HfSi (space group No. 62), Si vacancy defect / r2SCAN + dilute-defect thermodynamics with r2SCAN vibrations (remark: this method missed its lab check on diffusion in compounds) / log10 of the equilibrium defect concentration per lattice site at 400 °C in the stoichiometric crystal -16.4 / base-10 logarithm of the equilibrium number of defects per lattice site at 400 °C in off-stoichiometric material with 0.2 at.% excess hafnium -2.4 / base-10 logarithm of the equilibrium number of defects per lattice site at 400 °C in off-stoichiometric material with 0.2 at.% excess silicon -27.0
the (10-14)[1-210] symmetric tilt grain boundary in hcp Zr / r2SCAN (remark: this method missed its lab check; may include another fault beside the boundary; may depend on the cell's size) / γ_GB 0.676 J/m^2 / V_exc per unit area -0.02 Å
gas-phase dissociative ionization e⁻ + SnCl3(NMe2) → SnCl3⁺ + NMe2 + 2 e⁻ / r2SCAN-D4//ωB97X-D3(BJ) (remark: not checked against measurements) / 0 K thermochemical threshold energy 10.95 eV
an intermediate of the gas-phase oxidative addition Pt(PF3)3 + H2 → PtH2(PF3)3, singlet, with both the old and the new bonds / ωB97M-V//ωB97X-D3(BJ) (remark: not checked against measurements) / enthalpy relative to the separated reactants at 298 K -6.4 kJ/mol
amorphous indium gallium zinc oxide with an atomic ratio of In:Ga:Zn = 10:1:1, O atom (bonded to 2 In and 1 Ga; 3.08 Å from the defect) at an O vacancy holding one H (charge -1; as H on metal; the missing O was bonded to 3 In; nearest metals Ga at 1.6 Å, In at 2.1 Å, In at 2.1 Å, In at 2.2 Å and In at 3.9 Å) / LAK on r2SCAN geometries (remark: such values missed their lab check; a learned potential made the glass; it may ionize in a larger cell; metals trap two of the electrons, and in HSE06 such forms are almost never as stable as charge +1) / NQCC C_Q for ¹⁷O 5.12 MHz
ZrO₂ (polar orthorhombic Pca2₁) doped with Ba on 6.25% of the cation sublattice and charge-balanced by vacancies on 3.12% of O sites, (001) growth plane, +2% biaxial strain, disorder represented by a single quasi-random Zr₃₀Ba₂O₆₂ supercell / r2SCAN (remark: not checked against measurements) / a-axis length 5.438 Å / lattice parameter b 5.173 Å / cell parameter c 5.109 Å
ligand-exchange pathway from GeCl₄ + AlH₃ to GeHCl₃ + AlH₂Cl in the gas phase / PW6B95-D3(BJ)//ωB97X-D3(BJ) (remark: not checked against measurements) / molar reaction enthalpy Δ_rH at T = 298 K -104.6 kJ/mol
amorphous WO3 with 4.1 OH per nm² (a model of tungsten's native oxide), reaction O-[C4H13NSi]* + MoO2Cl2 → O-MoOCl2(O[C4H13NSi])* at a full inhibitor layer of bis(dimethylamino)dimethylsilane (bound by SiMe2(NMe2)2 + 2 H* → SiC4H13N* + C2H7N; 2.0 per nm²), less one molecule per cell,, 1.46 nm² cell / r2SCAN+rVV10 (remark: one patch of a glass that a learned potential made) / shorter reacting Si-O distance at the transition state 1.71 Å / transition-state Si-O distance of the reacting pairs, longer of the two 2.20 Å / transition-state Mo–O distance (reacting atoms) 3.41 Å
non-crystalline InGaZnO₄, Zn atom (neighbours O at 1.86, 1.91, 1.99 and 2.11 Å; nearest metal In at 2.97 Å; 2.72 Å from the defect) at interstitial H (charge 0; as H on metal; nearest metals Zn at 1.7 Å, Zn at 2.7 Å, Zn at 2.8 Å, Ga at 2.9 Å and Zn at 3.0 Å) / LAK on r2SCAN geometries (remark: a learned potential made the glass; this form is never the stable one in HSE06) / l = 0 component of the spin population in the atom's PAW augmentation sphere -0.002 electrons / p component of the local spin magnetization in the PAW sphere -0.002 electrons / d-projected spin population within the atomic PAW sphere 0.002 electrons
Ru(0001) (clean surface), reaction Ru(EtCp)(dmpd) → C14H19Ru* + H* (by C-H scission; Ru(EtCp)(dmpd) = (2,4-dimethylpentadienyl)(ethylcyclopentadienyl)ruthenium) at a full inhibitor layer of (dimethylamino)trimethylsilane (bound by SiMe3(NMe2) → SiC5H14N* + ½ H2; 1.9 per nm²), less one molecule per cell,, 1.57 nm² supercell, gas pressure 10 Pa / transition-state theory on optB88-vdW//r2SCAN+rVV10 (remark: not checked against measurements; an unconfirmed saddle; with estimated vibrations) / log10 of the net rate per site in s⁻¹ at 150 °C, ignoring competing reactions 4.2 / log10 of the net rate per site in s⁻¹ at 250 °C, ignoring competing reactions 4.1 / log10 of the net rate per site in s⁻¹ at 350 °C, ignoring competing reactions 4.1
amorphous indium gallium zinc oxide with an atomic ratio of In:Ga:Zn = 5:1:6, Zn atom (bonded to 4 O; 2.14 Å from the defect) at an O vacancy (charge 0; the missing O was bonded to 1 In, 1 Ga and 2 Zn; nearest metals Ga at 1.5 Å, In at 2.0 Å, Zn at 2.1 Å, Zn at 2.8 Å and Zn at 2.9 Å) / r2SCAN (remark: such values missed their lab check; a learned potential made the glass; the sign means little, as η is near 1) / ⁶⁷Zn C_Q -20.2 MHz / η_Q 0.99
Cl substituting for Si at the coincidence interface of Si-terminated CoSi2(111) with two sheets of graphene, 1 solute per 1.10 nm², 3:7 surface-cell coincidence, twist 10.9°, graphene strain 0.1% and 0.1% / rev-vdW-DF2 (remark: the same calculation in r2SCAN missed its lab check; an idealized interface, with no sites tried inside the graphene) / Δ(2γ_int) per solute atom in the Rice-Wang model, solute on the CoSi₂ fracture surface (negative = embrittling) -0.12 eV
gallium–tungsten neutral-atom pair in isolation, lowest-energy state found, separate α and β spatial orbitals / scalar-relativistic LDA (remark: unlike r2SCAN's) / number of spin-up minus spin-down electrons with the atoms 1.1 Å apart 1 / number of spin-up minus spin-down electrons with the atoms 1.8 Å apart 3
clean (0001) face of Al₂O₃ in the alpha phase, surface Al atom (bonded to 3 O, and to N of the adsorbate; 0.4 Å above the adsorbate-free surface's top heavy atom) beside intact adsorbed benzotriazole, adsorbate coverage of 0.73 per nm² / r2SCAN ΔSCF on r2SCAN+rVV10 geometries (remark: its lab check passed, but had no case like this) / XPS chemical shift of Al 2p3/2 from the substrate component -0.39 eV / initial-state contribution to the Al 2p3/2 core-level shift relative to the substrate peak -0.66 eV / Al 2p3/2 core-level shift from the substrate line (final-state part only) 0.27 eV
silicon (100) surface (2×1) whose dimers each carry one hydrogen atom and one OH group, with all the groups on the same side of the row, C atom (in C5H9N2, which has no bond to the surface; bonded to 3 H and N; C-N 1.45 Å) of reacted 1,3-dimethylimidazol-2-ylidene (turned into C5H9N2 (with H from the slab, with no bond to the surface)), adsorbate coverage of 0.85 per nm² / r2SCAN+rVV10 (remark: other products may be lower) / bonded C–H distance 1.09 Å / perpendicular height above the outermost heavy atom of the adsorbate-free substrate 2.2 Å
amorphous indium gallium zinc oxide with an atomic ratio of In:Ga:Zn = 2:3:1, O atom (bonded to 1 In and 2 Ga; 3.88 Å from the defect) at interstitial H (charge -1; as H on metal; nearest metals In at 1.8 Å, In at 2.1 Å, Ga at 2.9 Å, In at 3.0 Å and Ga at 3.4 Å) / r2SCAN (remark: such values missed their lab check; a learned potential made the glass; usually not the lowest form at this charge) / NQCC C_Q for ¹⁷O 5.89 MHz / η_Q 0.62
gas-phase reaction PH2(NMe2) → PH3 + MeN=CH2 / PBE0-D3(BJ) / imaginary frequency of the transition state (absolute value) 1105 cm⁻¹ / breaking C-H bond length in the transition state 1.289 Å / breaking P-N bond length in the transition state 2.433 Å / TS P-H bond distance (bond being made) 1.772 Å
the aqueous cleavage of the Si-O bond of Si(OPO(OH)2)(OSiH3)2-OSiH3 (a cluster model of SiO2) by OH⁻, 3 further explicit waters, etchant at 1 mol/L, an alternative to the lowest path found, associative path / ωB97M-V/SMD//B3LYP-D4 (remark: this method missed its lab check) / overall free-energy barrier ΔG‡ (25 °C, largest climb from the reactants or any earlier minimum) 48.5 kJ/mol
interstitial nitrogen in the (101)[010] symmetrical tilt boundary of θ-phase CuAl₂, 4.34 solutes per nm² of boundary / r2SCAN + Landauer transport (remark: this method missed its lab check on pure metals' clean boundaries; a lower structure of the clean boundary exists; may not be converged) / change in specific resistance relative to the clean grain boundary 0.276 fΩ m² / area-specific resistance 0.945 fΩ m² / mean electron reflectivity 48.0 % / Landauer conductance per unit area 0.5079 ×10¹⁵ S/m²
layer of adsorbed methylcyclopentadienyl on Ir(111), supercell area of 1.03 nm² / optB88-vdW//rev-vdW-DF2 (remark: not checked against measurements; a forced packing, past saturation) / average formation energy per adsorbed species at 3.9 per square nanometre, relative to CH₄ and H₂ in the gas phase 5.42 eV
electron-attachment-induced fragmentation of vapor-phase TeOBr into TeO⁻ and neutral Br / B2GP-PLYP-D3(BJ)//ωB97X-D3(BJ) (remark: not checked against measurements) / 0 K thermochemical threshold energy 0.40 eV
P-doped amorphous SiO2 (PSG) with eight Si atoms for every P atom (simulation cell Si₃₂P₄O₇₄), reaction P=O + NH3 → P(NH2)-OH of one molecule with one P=O bond, at one 1.45 Å bond picked as typical, with the attacked P bonded to 4 O, and the double bond's O to 1 P, in the product / r2SCAN+rVV10 (remark: the glass is a bond-switching model; other bonds change too) / Bader charge on the attacked P atom 3.72 e / Bader charge of the double-bond O -1.38 e / Bader charge on the N atom of the molecule -1.55 e / Bader charge of the transferred hydrogen 0.65 e
alpha-quartz SiO2 (space group P3221), As on Si's site next to C on Si's site, charge 0, spin 1/2, about C1 symmetry, nucleus: O with 1 C at 1.38 Å and 1 As at 1.90 Å, 1.9 Å from the atom with the most spin / HSE06 (remark: this charge is never the stable one) / ¹⁷O A-tensor eigenvalue of smallest magnitude -47.8 MHz / ¹⁷O HFC principal value A_ii (second largest in magnitude) -48.5 MHz / oxygen-17 hyperfine interaction tensor eigenvalue farthest from zero -195 MHz / core-polarisation term of the isotropic ¹⁷O HFCC 39.9 MHz
an interstitial O2 molecule in amorphous In-Zn oxide (In:Zn = 1:1), at a site beside a void where it rests at charge 0 as a triplet O2 molecule, with O bonded to In at 2.60 Å, and O bonded to Zn at 2.29 Å, Zn at 2.40 Å / DD-PBE0 (remark: a learned potential made the glass; not checked against measurements, and a related check on crystals missed; one site in one model) / charge-state transition level (0/2-) under the CBM 0.75 eV